First-principles data

gas-phase reaction WF6(PH3) → WF6 + PH3 by PBE0-D3(BJ) (remark: a ligand is only loosely held) -> W-P distance to the leaving ligand in the reactant 4.661 Å, total Wiberg-Mayer bond order to the leaving ligand 0.00, Bader charge on the leaving ligand in the reactant 0.02 e, electronic dissociation energy to unrelaxed fragments 6 kJ/mol
gas-phase reaction WOF4(PH3) → WOF4 + PH3 by PBE0-D3(BJ) -> W-P distance to the leaving ligand in the reactant 2.951 Å, total Wiberg-Mayer bond order to the leaving ligand 0.22, relaxed force constant of the bond that breaks 36 N/m, Bader charge on the leaving ligand in the reactant 0.12 e, electronic dissociation energy to unrelaxed fragments 64 kJ/mol